{"formula": "sapphire (Al₂O₃)", "case": "substitutional sodium impurity at the aluminum site, q = -2", "xc": "GGA-PBEsol", "Na-O bond length (3 nearest O atoms) [Å]": 2.03, "harmonic sodium–oxygen stretch constant for the 3 closest oxygen atoms [eV/Å²]": 7.2, "Na–O distance (4th to 6th nearest O atoms) [Å]": 2.22, "k_stretch(Na–O) for the 4th–6th nearest O [eV/Å²]": 2.2}
{"formula": "gas-phase reaction WF(NH₂)⁻ → W(NH₂)⁻ + F", "xc": "ωB97M-V//ωB97X-D3(BJ)", "remark": "not checked against measurements", "dissociation energy at 0 K [eV]": 6.40}